Computed values

Crystal  Symmetry  Case  Functional  Remark  Result
a-In-Ga-O (cation ratio In:Ga = 1:2)  -  O atom (bonded to 2 In and 2 Ga at 2.07 to 2.14 Å), quenched, defect-free, sample ID 1  DFT-r2SCAN  such values missed their lab check; a learned potential made the glass; the sign means little, as η is near 1  ¹⁷O QCC (C_Q) 1.72 MHz; asymmetry η_Q of the quadrupole coupling tensor 0.98
wet-etch step in which aqueous HF2⁻ breaks the Ga-P bond of the GaP cluster model Ga(OH)2(H2O)-PH2  -  3 extra explicit H2O, [etchant] = 1 M, incoming ligand coordinates to the metal first  LC-ωPBE-D3(BJ)/SMD//B3LYP-D4  this method missed its lab check; includes the metal's uptake of water; the metal may hold too few waters  Gibbs free energy of the reactant complex relative to the separated reactants at 25 °C -7.3 kJ/mol; relative Gibbs energy of TS1 (Ga-F bond forming and H transfer, 25 °C, separated reactants taken as zero) 28.9 kJ/mol; G_rel of the 1st intermediate (intact bond, new metal-bound group other than H2O, T = 25 °C, referenced to separated reactants) -19.4 kJ/mol; Gibbs free energy of the second transition state (H transfer) relative to the separated reactants at 25 °C 26.6 kJ/mol; G(INT2) − G(separated reactants) at 25 °C (bond intact, new non-aqua ligand on the metal) -2.9 kJ/mol; Gibbs free energy of the product complex relative to the separated reactants at 25 °C -37.8 kJ/mol
CH2N on the mixed aluminum/rhodium-terminated RhAl (110) surface  -  -  optB88-vdW//rev-vdW-DF2  the same calculation in rev-vdW-DF2 missed its lab check  formation energy referenced to gas-phase CH4, NH3 and H2 1.12 eV
β-Si3N4 (0001) surface without adsorbates  -  C atom (in CH3; bonded to 3 H, and to Si of the surface) of reacted SiMe3(NMe2) (split into C4H11NSi (on N and Si), H (on N) and CH3 (on Si)), coverage 0.67 × 10¹⁴ cm⁻²  r²SCAN ΔSCF on r²SCAN+rVV10 geometries  its lab check passed, but had no case like this; the surface is metastable, as it has a lower form; other products may be lower  C 1s XPS peak position on a binding-energy scale zeroed at the adsorbate-free surface's vacuum level and calibrated with one measured line 289.12 eV
isolated system of one neutral barium atom and one neutral rhenium atom  -  lowest-energy state found, with respect to the isolated atoms  scalar-relativistic LDA  not checked against measurements; lacks spin-orbit coupling, which matters here  interaction potential at an internuclear distance of 1.2 Å 126.8 eV; interaction potential at an internuclear distance of 1.3 Å 80.48 eV; interaction potential at an internuclear distance of 1.4 Å 50.70 eV; interaction potential at an internuclear distance of 1.5 Å 31.06 eV; interaction potential at an internuclear distance of 1.6 Å 18.30 eV; interaction potential at an internuclear distance of 1.8 Å 4.961 eV
structure with 4 atomic layers of rocksalt TiN (001) sandwiched between hcp ruthenium (0001) leads  -  layers named in order from the bottom, domain matching 16:11:16 in surface cells, strain within 2.1%, close-packed rows offset in azimuth by 4° then 4° relative to the preceding layer  DFT-r2SCAN  an idealized interface  interlayer spacing between the lower Ru and the TiN 2.25 Å; nearest-neighbour Ru–N spacing (minimum) between the underlying Ru and the TiN 2.17 Å; nearest-neighbour Ru–Ti spacing (minimum) between the underlying Ru and the TiN 2.43 Å
the aqueous conversion of [Cu(C2O4)(OH)]²⁻ (linear, singlet, ligand bound by 1 carboxyl O) to [Cu(C2O4)(OH)]²⁻ (T-shaped, singlet, ligand bound by 2 carboxyl O)  -  ligand, in any protonation state: oxalate  ωB97M-V/SMD//B3LYP-D4 with no outer waters  not checked against measurements  standard Gibbs energy change (ΔG°, 25 °C) 1.4 kJ/mol
ferroelectric orthorhombic (Pca2_1) Hf0.5Zr0.5O2(001) sandwiched between short-circuited Si-terminated WSi2(001) electrodes  -  8 cation planes thick, ordered alloy, tetragonal WSi2 strained to fit the film, abrupt single-domain model, polarization counted from cubic fluorite, polarized from bottom to top, with one O moved from the film's outermost layer into the electrode at the top interface, one per 53 Å², neutral cell  LDA on r²SCAN+rVV10 geometries  not checked against measurements; an unfinished lab check has two electrodes in the wrong order  reaction energy for oxygen transfer from the film into the electrode 3.86 eV
a-InGaZnO (In:Ga:Zn = 1:1:2)  -  Zn atom (bonded to 4 O; 2.30 Å from the defect) at interstitial H (charge +1; as a hydroxyl; nearest metals Zn at 2.3 Å, Zn at 2.5 Å, Ga at 2.5 Å, In at 2.9 Å and Ga at 3.0 Å)  HSE06 on r²SCAN geometries  such values missed their lab check; a learned potential made the glass; the sign means little, as η is near 1  ⁶⁷Zn quadrupolar coupling constant C_Q 12.8 MHz
acetone adsorbed on dried amorphous SiO2, with strained, exposed Si and 1.4 free OH per nm²  -  coverage 0.69 per nm², reacted: its O on 1 Si, 1 of its C on 1 O, inserted into a surface bond, and in the surface 1 Si-O bond opened  ωB97M-V//r²SCAN+rVV10  the same calculation in r2SCAN+rVV10 missed its lab check; one small patch, and a learned potential made the glass; the surface is metastable, as it has a lower form; other products may be lower  reactive chemisorption energy, gas-phase reference (negative = exothermic) -2.28 eV
splitting of the Ge-Ge bond by HF under aqueous conditions in the Ge(OH)3-GeH3 cluster representing germanium  -  extra explicit waters: 3, etchant: 1 M, mechanism: associative  ωB97M-V/SMD//B3LYP-D4  this method missed its lab check; ωB97M-V's barriers for Ge and SiGe are far above those from measured etch rates  gas-phase electronic contribution to ΔG‡ at 25 °C 88.3 kJ/mol; solvation contribution to the Gibbs free energy of activation (implicit solvent, 25 °C) 5.2 kJ/mol; ΔZPE‡ at 25 °C 8.3 kJ/mol; thermal correction to ΔH‡ at 25 °C (ZPE not included) -2.8 kJ/mol; entropy correction (-TΔS) to the Gibbs activation energy at 25 °C 56.8 kJ/mol
clean strained-Si (001) surface (2×1, −3.0% in-plane strain)  -  reaction Ge (second layer) + Si (top layer) → Ge (top layer) + Si (second layer) (direct exchange between the top two layers; the two bonded atoms swap places directly, with no adatom or vacancy to help), 2.22 nm² surface cell  rev-vdW-DF2//r²SCAN+rVV10  not checked against measurements; a bare dimer is flat rather than buckled in some state  reaction barrier 1.11 eV; reverse barrier 1.52 eV; effective energy barrier (largest climb from any state to any later state on the path) 1.11 eV
gaseous YH2(NH2)  -  name: amidodihydridoyttrium  ωB97M-V//ωB97X-D3(BJ)  -  Y 5s character of the added electron's orbital in the geometry-optimised anion 32 %; Y 4d character of the added electron's orbital in the geometry-optimised anion 22 %; H 1s character of the added electron's orbital in the geometry-optimised anion 5 %; fraction of the excess-electron orbital not spanned by the occupied free-atom shells at the anion equilibrium geometry 39 %; rms radius of the anion orbital holding the extra electron after geometry relaxation 2.7 Å
amorphous InGaZnO4  -  O atom (bonded to 1 In and 2 Ga; 2.93 Å from the defect) at interstitial H (charge -1; as a hydroxyl; nearest metals Zn at 2.6 Å, Zn at 2.7 Å, In at 2.7 Å, Ga at 3.1 Å and Ga at 3.3 Å)  DFT-r2SCAN  not checked against measurements; a learned potential made the glass; metals trap two of the electrons, and in HSE06 such forms are almost never as stable as charge +1; includes a lasting rearrangement of the glass; without the cell's charged background, about 0.2 eV higher per unit of positive charge; with the core hole its sign may differ  initial-state contribution to the O 1s binding energy shift from the average over O atoms in the defect-free film -0.26 eV; O 1s binding energy shift without final-state effects, relative to the same atom in the absence of the defect -0.43 eV
first transition state in the aqueous oxidation of the Si-Si bond of Si(SiH3)2(OH)-SiH3 (a cluster model of silicon) by H2SO5  -  3 further explicit waters, etchant at 1 mol/L, its parts already together, multistep oxidation; at this point: Si-O forms and H transfer  ωB97M-V/SMD//B3LYP-D4  -  Wiberg bond index of the Si–Si bond to the leaving group 0.94; IAO partial charge of the central Si 0.56 e; IAO partial charge of the leaving silicon atom 0.37 e; WBI of the forming Si–O bond 0.25
a shorted capacitor of polar (Pca21) HfO2 (001) between Pd(111) electrodes  -  8 cation planes thick, fcc Pd strained to fit the film, abrupt single-domain model, polarization counted from cubic fluorite  PBEsol on r²SCAN+rVV10 geometries  the same calculation in r2SCAN+rVV10 missed its lab check; the electrode is strained by up to 5.3%; an electrode reconstructed; includes any change in the interface's bonding  ΔΦ_B for electrons (P away from electrode − P toward electrode) -0.38 eV
gaseous NbF5(CO)  -  name: carbonylpentafluoroniobium  binary-encounter-Bethe (BEB) theory on Hartree-Fock orbitals with an ωB97M-V threshold  not checked against measurements; its ionization threshold is unsure; Hartree-Fock's electronic state may differ from DFT's  total ionization cross section at an incident electron energy of 200 eV 9.34 Å²; total ionization cross section at an incident electron energy of 500 eV 6.31 Å²; total ionization cross section at an incident electron energy of 1000 eV 4.05 Å²
isolated system of one neutral carbon atom and one neutral iron atom  -  lowest-energy state found, with respect to the isolated atoms  scalar-relativistic CCSD(T)  not checked against measurements  interaction potential at an internuclear distance of 0.8 Å 50.22 eV; interaction potential at an internuclear distance of 0.9 Å 26.53 eV; interaction potential at an internuclear distance of 1 Å 13.24 eV; interaction potential at an internuclear distance of 1.1 Å 5.614 eV; interaction potential at an internuclear distance of 1.2 Å 1.204 eV; interaction potential at an internuclear distance of 1.3 Å -1.394 eV
gas-phase ion-pair formation e⁻ + GaH(OMe) → Ga(OMe)⁺ + H⁻ + e⁻  -  -  r²SCAN-D4//ωB97X-D3(BJ)  not checked against measurements  thermodynamic threshold energy at 0 K 9.47 eV
N diffusion toward the bulk at the Ir(111) surface  -  adsorbed nitrogen at 5.2 atoms per nm² (3 per cell), only the most loosely bound atom below the surface, moving from its most favorable site at most 2.15 Å deep to the most favorable one between 2.15 and 4.3 Å deep  BEEF-vdW on rescaled rev-vdW-DF2 geometries  not checked against measurements  overall classical barrier height (ZPE excluded) 2.84 eV
intact O2 molecule in the interstitial space of amorphous In–Ga–Zn oxide (In/Ga/Zn = 3/2/1)  -  average over void-adjacent sites, E_F = E_C, referenced to gas-phase O2  DD-PBE0  a learned potential made the glass; not checked against measurements, and a related check on crystals missed; without dispersion  formation energy of the defect in the 0 charge state 1.19 eV; formation energy of the defect in the -1 charge state 0.23 eV; formation energy of the defect in the -2 charge state -0.47 eV
Au  Fm-3m, No. 225  migration of a substitutional Pt impurity atom into a neighboring V_Au, hop length 2.92 Å, hop vector (0, 0.5, 0.5) in units of the lattice vectors a, b, c  PBEsol + a wind-force scattering model  the same calculation in r2SCAN missed its lab check  wind effective charge–resistivity product K for current along the hop direction (negative if the atom is pushed with the electrons) -138 μΩ cm
amorphous WO3, OH coverage 4.1 nm⁻² (native WOx model)  -  reaction C2H3O2* + H2O → AcOH + OH* at a full inhibitor layer of acetic acid (bound by AcOH + OH* → C2H3O2* + H2O; 3.4 per nm²), 1.46 nm² slab cell, gas phase at 10 Pa  transition-state theory on r²SCAN+rVV10  this method missed its lab check on layers' densities and losses; a higher saddle may lie on the way; one patch of a glass that a learned potential made; other bonds change too  Arrhenius activation energy of the reaction from the adsorbed state at 250 °C 1.72 eV; log10 of the attempt frequency for reaction from the adsorbed state in s⁻¹ at 250 °C 12.7; log10 of the first-order rate constant for reaction of the adsorbed species, in s⁻¹, at 250 °C -3.9; lg(k_rev/s⁻¹), T = 250 °C -5.8
dissociative attachment process e + TaI5 → I + TaI4⁻ in the gas phase  -  -  r²SCAN-D4//ωB97X-D3(BJ)  not checked against measurements  thermodynamic threshold energy at 0 K -0.39 eV